Computed values

rev-vdW-DF2//r2SCAN+rVV10 gives the reaction [C4H7O]* + HfCl4 → Cl* + [C4H7O]HfCl3* at a full inhibitor layer of butanal (bound by butanal → C4H7O* + ½ H2; 5.9 per nm²) on bare Mo(110) slab (slab cell with a surface area of 1.54 nm²) (remark: not checked against measurements) a reaction energy from the separated reactants to the adsorbed products of 0.45 eV. transition-state theory on r2SCAN+rVV10 gives the reaction [C4H9O3P]H* + MoCl5 → [C4H9O3P]MoCl4* + HCl at a full inhibitor layer of butylphosphonic acid (bound by BuPO3H2 → PC4H10O3* + H*; 3.8 per nm²) on bare C54-TiSi2(001) (1.57 nm² cell, gas at 10 Pa) (remark: not checked against measurements; each molecule is taken to wait as the bound ion; from a constrained structure, not a true saddle; the adsorbed precursor is ionized, so this holds only at about one per cell; the constraint may raise the top; the products lie above the transition state; the separated products may be too high; the slab has a lower form; with estimated vibrations) a log10 of the net turnover frequency in s⁻¹ at 250 °C, neglecting competing reactions of -3.3, a log10 of the net turnover frequency in s⁻¹ at 400 °C, neglecting competing reactions of -0.1 and a log10 of the net turnover frequency in s⁻¹ at 550 °C, neglecting competing reactions of 1.2. r2SCAN gives an O atom (bonded to 1 In, 1 Ga and 2 Zn; 2.92 Å from the defect) at an O vacancy holding one H (charge +1; as H on metal; the missing O was bonded to 1 Ga and 2 Zn; nearest metals Ga at 1.7 Å, Zn at 1.9 Å, Zn at 2.9 Å, Ga at 3.4 Å and Zn at 3.4 Å) in amorphous In-Ga-Zn oxide (In:Ga:Zn = 1:1:4) (remark: such values missed their lab check; a learned potential made the glass) a ¹⁷O quadrupole coupling C_Q (eQV_zz/h) of 3.64 MHz and an electric field gradient asymmetry parameter of 0.43. r2SCAN on r2SCAN+rVV10 geometries predicts that an O atom (bonded to Ti of the surface) of reacted N2O (split into N2 (with no bond to the surface) and O (on Ti)) on TiN(111) with a mixed O/OH termination (O:OH = 2:1) filling all sites of the next N layer (surface coverage 1.08 nm⁻²) (remark: an idealized termination; other products may be lower) has an initial-state Bader charge of O (no core hole) of -0.93 e, a q<sub>Bader</sub>(O) with the core hole (hole charge included) of -0.62 e and an extra electrons in the adsorbate's Bader volumes with the core hole relative to the ground state (overestimate of charge transfer) of 0.69. r2SCAN+rVV10 gives Cu3 cluster adsorbed on clean alpha-MoO<sub>3</sub>(010) (without surface reaction) (remark: this method missed its lab check; may include a change of the surface itself) an energy of the heaped or upright form less the flat-lying form of 0.50 eV. PBE0-D3(BJ)//ωB97X-D3(BJ) predicts that the gas-phase dissociative ionization e⁻ + ZnMeI → ZnMe + I⁺ + 2 e⁻ (remark: not checked against measurements) has a 0 K thermochemical threshold energy of 13.82 eV. r2SCAN+rVV10 gives the clean GaAs(110) surface after uptake of 8.9 Cl atoms/nm² (A = 1.35 nm² per surface cell) (remark: a rebuilt layer, which a real surface needn't reach; this method missed its lab check on level shifts) a vacuum level shift relative to the unmodified surface, referenced to the electrostatic potential deep in the slab of 0.93 eV. PBEsol gives V_O in an amorphous-Al<sub>2</sub>O<sub>3</sub> stack between TaN(001) electrodes (2.1 Å from the outermost atomic plane of the electrode at interface 2, coordinated by 3 Al and 1 Ta, 8.0×10¹³ cm⁻²) (remark: one site in one model; the defect moves or rebonds away from this site) a number of electrons transferred from the defect to the electrode (Bader) of 1.24. r2SCAN gives a vacancy of Si next to interstitial H in beta-Si3N4 [P63/m] (charge -3, Cs symmetry, atom: the defect's H, with 1 N as neighbours) a d(H···N) to the closest acceptor that N–H points towards of 2.2 Å, a N···N distance to the nearest acceptor that the N–H bond points toward of 2.9 Å and a θ(N-H...N) to the closest acceptor in front of the N-H bond of 125 degrees. binary-encounter-Bethe (BEB) theory on Hartree-Fock orbitals with an ωB97M-V threshold predicts that gaseous CH2=C=O (name: ketene) has a peak total electron-impact ionisation cross-section of 5.21 Å². HSE06 predicts that (Sc, V) co-doped monoclinic ZrO<sub>2</sub> (P21/c) with 9.38% Sc and 9.38% V on the cation sites (stress-free, Zr<sub>26</sub>Sc<sub>3</sub>V<sub>3</sub>O<sub>64</sub> SQS supercell, one configuration) (remark: not checked against measurements) has a shortest axis of the pseudocubic unit cell of 5.116 Å, an intermediate axis length of the pseudocubic unit cell of 5.137 Å and a longest pseudocubic lattice constant of 5.353 Å. HSE06 ΔSCF on r2SCAN geometries gives a Ga atom (with a share of the trapped electrons; neighbours O at 1.82, 1.96 and 1.97 Å; nearest metal Ga at 2.42 Å; 1.64 Å from the defect) at an O vacancy (charge 0; the missing O was bonded to 2 Ga and 2 Zn; nearest metals Ga at 1.6 Å, Ga at 1.7 Å, Zn at 2.6 Å, Zn at 2.8 Å and Zn at 3.3 Å) in amorphous Ga-Zn-O with Ga:Zn = 1:2 (remark: not checked against measurements; a learned potential made the glass; includes a lasting rearrangement of the glass) a Ga 2p chemical shift in binding energy, referenced to the average of all Ga sites in the defect-free film of -0.18 eV. r2SCAN+rVV10 predicts that yttrium-doped Al<sub>0.75</sub>Sc<sub>0.25</sub>N, rocksalt phase, doping level 16.7% of cation sites (stress-free, Al<sub>28</sub>Sc<sub>12</sub>Y<sub>8</sub>N<sub>48</sub> SQS supercell, one configuration) (remark: this method missed its lab check) has an energy difference from the wurtzite phase, E − E<sub>wurtzite</sub> of 146.7 meV per formula unit. transition-state theory on r2SCAN+rVV10 gives the reaction O-H* + MoCl5 → O-MoCl4* + HCl at a full inhibitor layer of butanethiol (bound by BuSH + OH* → C4H9S* + H2O; 3.3 per nm²), less one molecule per cell, on OH-terminated amorphous HfO<sub>2</sub> (6.7 OH nm⁻²) (10 Pa gas pressure, 1.19 nm² cell) (remark: not checked against measurements; one patch of a glass that a learned potential made; with estimated vibrations) a log10 of the pre-exponential factor for the reaction from the adsorbed state in s⁻¹ at 400 °C of 13.2 and a decadic logarithm of the reaction probability per incident molecule at 400 °C of 0.0. HSE06 (partly with r2SCAN force constants) + T-matrix and Boltzmann transport gives a substitutional hydrogen impurity at the arsenic site in cubic boron arsenide [F-43m, No. 216] (1×10²⁰ cm⁻³ neutral defects, H displaced from the lattice site after relaxation) (remark: the same calculation in r2SCAN missed its lab check; from a small supercell, whose images affect the defect strongly) a relative reduction in κ<sub>ph</sub> (300 K) of 94 % and an increase in inverse thermal conductivity at 300 K of 9.0 m K/kW. r2SCAN predicts that cobalt disilicide (CoSi<sub>2</sub>) [Fm-3m, No. 225] (fluorite structure, [100] tension at a constant hydrostatic pressure of 8 GPa, other stress components relaxed, stress and strain relative to the hydrostatic state) (remark: run without spin, though a magnetic state lies lower at the highest stress; past the first instability in r2SCAN) has a H(ε = 60%) − H(ε = 0) in tension of 1191.0 meV atom⁻¹, a H(ε = 62.5%) − H(ε = 0) in tension of 1267.0 meV atom⁻¹, a H(ε = 65%) − H(ε = 0) in tension of 1342.5 meV atom⁻¹, a H(ε = 67.5%) − H(ε = 0) in tension of 1417.4 meV atom⁻¹ and a H(ε = 70%) − H(ε = 0) in tension of 1491.3 meV atom⁻¹. harmonic transition-state theory on rev-vdW-DF2 gives the reaction Ta(NH)Cl* → Ta(HCl)N* on N-terminated ε-TaN(10-11) (remark: this method missed its lab check on barriers; only an estimate, as no saddle converged) a lg(k<sub>fwd</sub>/s⁻¹) at 200 °C of -13.7, a lg(k<sub>fwd</sub>/s⁻¹) at 300 °C of -8.9, a lg(k<sub>fwd</sub>/s⁻¹) at 400 °C of -5.6 and a common logarithm of the rate constant of the back reaction in s⁻¹ at 300 °C of 10.6. r2SCAN ΔSCF on r2SCAN+rVV10 geometries predicts that a surface Ni atom (bonded to 6 Al and 4 Ni, and to C of the adsorbate; 0.1 Å above the adsorbate-free surface's top heavy atom; one of 2 alike) beside intact adsorbed CoCp(CO)2 on clean NiAl(110) (surface coverage 1.08 nm⁻²) (remark: its lab check passed, but had no case like this) has a BE(Ni 2p3/2) relative to the Fermi edge with single-line experimental calibration of 853.32 eV, a Ni 2p3/2 relative binding energy (substrate line set to zero) of 0.45 eV, a Ni 2p3/2 XPS shift due to initial-state effects, measured from the substrate's own peak of 0.45 eV and a final-state (screening) contribution to the Ni 2p3/2 binding energy shift from the substrate line of 0.00 eV. r2SCAN with HSE06 band edges + a hydrogenic model with r2SCAN's band mass gives substitutional antimony in diamond-cubic germanium [Fd-3m, No. 227] (remark: an unsure finite-size correction; spin-orbit coupling matters here, and is left out; too shallow, from the light mass at Γ; this method missed its lab check) a (+/0) CTL above the VBM of 0.76 eV and a (+/0) CTL below the CBM of 0.00 eV. In experiments on Ge (Fd-3m), the defect level below the conduction band is 9.6 meV, or 0.0096 eV (for Sb, donor ground state) and the defect level below the conduction band is 9.6 meV (for Sb, donor, approximate). ωB97M-V//ωB97X-D3(BJ) gives the SiHCl⁺ + F + 2e⁻ channel in electron ionization of gaseous SiHFCl (remark: not checked against measurements) a 0 K thermochemical threshold energy of 14.11 eV. HSE06 on r2SCAN geometries predicts that an O atom (neighbours Ga at 1.82 Å (which has 4 O), Ga at 1.93 Å (4 O), In at 2.08 Å (5 O); 2.7 Å from the defect) at an O vacancy (charge +2; the missing O was bonded to 2 In and 1 Ga; nearest metals In at 2.0 Å, In at 2.4 Å, Ga at 2.6 Å, Ga at 3.0 Å and Ga at 3.4 Å) in non-crystalline In–Ga–Zn oxide with [In]:[Ga]:[Zn] = 3:2:1 (remark: such values missed their lab check; a learned potential made the glass) has a ¹⁷O quadrupole coupling C_Q (eQV_zz/h) of 5.59 MHz and an electric field gradient asymmetry parameter of 0.23. r2SCAN+rVV10 gives a stack of MoSe2, MoSe2 and WSe2 (bottom to top) in AbA BaB CbC stacking (sites labeled bottom to top, uppercase for anions and lowercase for cations, strained to the same lattice parameter) (remark: not checked against measurements) a zone-center VBM energy with the top-side vacuum level set to zero of -5.183 eV, a VBM weight on layer 1 from the bottom of 16 %, a VBM weight on layer 2 from the bottom of 56 %, a VBM weight on layer 3 from the bottom of 28 %, an E<sub>CBM</sub> at wave vector 0.56 × ΓK w.r.t. the vacuum above the top surface of -3.967 eV and a layer-resolved CBM weight (layer 1, numbered bottom to top) of 40 %. HSE06 (relaxed in HSE06) gives N on O's site in amorphous In-Ga-Zn oxide (In:Ga:Zn = 1:4:1) (at an O site originally bonded to Ga at 1.88 Å, Ga at 1.89 Å, Ga at 2.00 Å) (remark: a learned potential made the glass; not checked against measurements, and a related check on crystals missed; the RPA puts such levels lower in energy; one site in one model; may include the glass's own relaxation; includes a lasting rearrangement of the glass) a (+/-) CTL below the CBM of 1.50 eV. r2SCAN predicts that heavily doped InAs (F-43m) with 1.56% substitution of In by Cd ([Cd] = 2.8×10²⁰ cm⁻³) (periodically repeated neutral impurities, r2SCAN+rVV10 lattice of the pure host) (remark: not checked against measurements) has a mean stress-free linear lattice strain of -0.017 %, a (Δa/a)/N<sub>dopant</sub> of -0.62 Å3 and a calculated lattice-strain component of ΔE<sub>g</sub> upon doping of 0.003 eV. HSE06 predicts that a substitutional palladium impurity at the silicon site in 4H-silicon carbide (lowest formation energy configuration for each q) (remark: not checked against measurements) has a relaxation volume ΔV<sub>rel</sub> of the 0 charge state of 6.2 Å3, a rate of change of formation energy with (001) in-plane biaxial tensile strain at charge 0 of -127 meV/%, a dE_f/dε for uniaxial stress ∥ [100] (ε > 0 in tension, q = 0, min. over orientations) of -73 meV/% and a dE_f/dε for uniaxial stress ∥ [100] (ε > 0 in tension, q = 0, max. over orientations) of -4 meV/%. r2SCAN predicts that an O atom (bonded to 2 In, 1 Ga and 1 Zn; 2.96 Å from the defect) at interstitial H (charge -1; as H on metal; nearest metals Ga at 1.6 Å, In at 2.5 Å, In at 2.8 Å, In at 3.1 Å and Ga at 3.2 Å) in InGaZnO<sub>4</sub> (amorphous) (remark: not checked against measurements; a learned potential made the glass; usually not the lowest form at this charge; without the cell's charged background, about 0.2 eV higher per unit of positive charge; with the core hole its sign may differ) has an O 1s BE shift (initial state only) vs. mean O BE of the defect-free film of 0.04 eV and an O 1s binding energy shift without final-state effects, relative to the same atom in the absence of the defect of -0.03 eV. rev-vdW-DF2//r2SCAN+rVV10 gives the reaction 1/2 H2(g) → H(surface) on diamond(100) slab with H surface coverage of 4.0 atoms per square nanometre, built from the bare (2×1) surface with symmetric dimers (A = 1.01 nm² per surface cell) (remark: r2SCAN+rVV10 missed its lab check on metals; r2SCAN+rVV10's magnetism here may be an artefact) a mean reaction energy between zero coverage and this coverage of -1.96 eV and an interval-averaged reaction energy (coverage from 2.0/nm² to the current coverage) of -1.95 eV. optB88-vdW//rev-vdW-DF2 gives W(CH<sub>3</sub>)<sub>2</sub>* + O* → W(CH<sub>2</sub>)(CH<sub>3</sub>)* + OH* on W(110) (remark: this method puts whole depositions too far uphill) a reaction energy with each species adsorbed separately of 1.20 eV. HSE06 predicts that tellurium atom replacing sulfur in a free-standing 1T-ZrS<sub>2</sub> monolayer (remark: such sites, shapes and spins missed their lab check) has a total spin magnetization for charge state 0 of 0.0 Bohr magnetons, a shortest Te–Zr interatomic distance at charge 0 of 2.91 Å and a Bader charge on Te (q = 0) of -0.85 e. PBE0-D3(BJ)/SMD//B3LYP-D4 with no outer waters gives the uptake of one C<sub>3</sub>H<sub>4</sub>O<sub>4</sub> molecule by [WO<sub>2</sub>(OH)<sub>2</sub>(H<sub>2</sub>O)<sub>2</sub>](aq) to produce [WO<sub>2</sub>(C<sub>3</sub>H<sub>3</sub>O<sub>4</sub>)(OH)(H<sub>2</sub>O)](aq) with loss of 2 H<sub>2</sub>O (ligand, in any protonation state: malonate) (remark: not checked against measurements, and ωB97M-V/SMD's mean absolute error on binding constants is 8.1 log units) a decimal logarithm of the equilibrium constant K at 25 °C of 1.8. LAK on r2SCAN geometries gives a Zn atom (bonded to 3 O; to 4 O without the defect; 2.52 Å from the defect) at interstitial H (charge -1; as a hydroxyl; nearest metals Zn at 2.5 Å, Zn at 2.5 Å, Zn at 2.6 Å, In at 2.6 Å and In at 2.6 Å) in amorphous In-Zn oxide (In:Zn = 1:1) (remark: such values missed their lab check; a learned potential made the glass; metals trap two of the electrons, and in HSE06 such forms are almost never as stable as charge +1) a QCC C_Q for Zn-67 of 47.0 MHz. r2SCAN predicts that an In atom (bonded to 5 O and 1 H; to 5 O without the defect; 1.91 Å from the defect) at interstitial H (charge -1; as H on metal; nearest metals In at 1.9 Å, In at 1.9 Å, In at 2.5 Å, In at 2.8 Å and Zn at 3.3 Å) in non-crystalline In–Ga–Zn oxide with [In]:[Ga]:[Zn] = 5:1:3 (remark: not checked against measurements; a learned potential made the glass; usually not the lowest form at this charge; without the cell's charged background, about 0.2 eV higher per unit of positive charge; with the core hole its sign may differ) has an In 1s BE shift (initial state only) vs. mean In BE of the defect-free film of -0.46 eV and an In 1s binding energy shift without final-state effects, relative to the same atom in the absence of the defect of -0.22 eV.